{"formula": "AsBi₂S₃SbTe₃", "case": "nanosheet", "xc": "DFT (PBE)", "mean nearest-neighbour distance [angstrom]": 2.729, "thickness t measured between outermost atomic centres [angstrom]": 7.359, "cell parameter a [angstrom]": 4.092, "length of lattice vector b [angstrom]": 7.177, "average distance between Sb and its 3 nearest neighbours [angstrom]": 2.716, "average distance between As and its 3 nearest neighbours [angstrom]": 2.450}